1. α-cristobalite SiO<sub>2</sub>(101) slab bearing 4.9 single silanols (≡Si-OH) per square nanometer of surface, band of the Si-O stretch of O bonded to Ge and Si (mixed with the bend of OH bonded to Ge; Ge-O stretch of O bonded to Ge and Si; 2 modes per cell) at the reacting site before the step Ge-O-H* + Hf(NMe2)4 → Ge-O-Hf(NMe2)3* + HNMe2 (earlier: GeCl4 binds at O-H and loses Cl as HCl, then H2O replaces the grafted group's Cl with OH, releasing HCl (three times)), 1.6 nm² surface cell: PBEsol (remark: such values missed their lab check in r2SCAN+rVV10) mean harmonic wavenumber weighted by IR intensity 1117 cm^-1